Simulation summary

Compound, Space group, Theory, Mass density [g/cm³], Energy above the lowest-energy combination of other phases [meV per atom], Cohesion energy [eV/atom]
K4BeP2, "R-3m, no. 166", r²SCAN, 1.68, -64, 2.52
CsGdF4, "Pmma, no. 51", r²SCAN, 5.15, 33, 5.27